ZnPbP$_2$ (No. 122), in the ZnSnP$_2$ lattice; HSE06; calculated smallest direct gap: 0.806 eV
CdZnSeTe (I212121); r2SCANh; calculated smallest direct gap: 1.666 eV
Sc$_2$TiN$_3$ (No. 71); PBEsol (remark: without LO-TO splitting); top optical phonon: 592 cm⁻¹
Cd$_4$SnTe$_5$ (No. 44); PBEsol (remark: without LO-TO splitting); top optical phonon: 153 cm⁻¹
In$_3$PAsSb (No. 8); HSE06; energy of formation: -0.3 eV per atom
Mo$_2$H (No. 12); r2SCAN+SOC; density of states within about 0.2 eV of the Fermi level: 0.674 states/eV per atom; mean Fermi velocity: 5.229 10⁵ m/s
ZnPt2In (Pmm2), +1% biaxial strain in the (010) plane, other dimensions held; LDA (VWN); density of states within about 0.2 eV of the Fermi level: 0.280 states/eV per atom; mean Fermi velocity: 10.21 10⁵ m/s
MoPd$_3$ (No. 194); HSE06; lowest optical phonon at the zone centre (negative if imaginary): 93.17 cm⁻¹
YNi4In (F-43m); vdW-DF-cx (remark: doubtful: it includes the strain energy of another functional's geometry); energy of formation: -0.4 eV per atom
SnSiO$_4$ (No. 82); SCAN; calculated band gap: 3.9 eV
SrSnS$_2$ (No. 123); HSEsol; calculated smallest direct gap: 0.186 eV
SrCaNI (No. 164); r2SCAN; volume: 25 Å³ per atom
MgTiGa$_2$ (No. 123), in the MgZrGa$_2$ lattice; PBEsol; resistivity times mean free path, ρλ (in the basal plane): 15.72 10⁻¹⁶ Ω m²; resistivity times mean free path, ρλ (along c): 14.23 10⁻¹⁶ Ω m²
NaLi$_3$Te$_2$ (No. 115); LDA; elastic constant C33: 47.23 GPa; elastic constant C44: 14.78 GPa; Poisson's ratio (Hill average): 0.271; longitudinal speed of sound in a polycrystal: 3.709 km/s; transverse speed of sound in a polycrystal: 2.080 km/s; elastic Debye temperature: 239.7 K
Hf$_3$S$_5$Se (No. 146); rVV10; energy of formation: -1.6 eV per atom
Li$_2$TlGaTe$_4$ (No. 82); PET-OMat-S (machine-learned potential); lowest optical phonon at the zone centre (negative if imaginary): 40.73 cm⁻¹